First-principles data

[HISS] LuScAu2O6 (P2/m), +4.5% equibiaxial strain in (100), other strain components zero: calculated band gap = 2.22 eV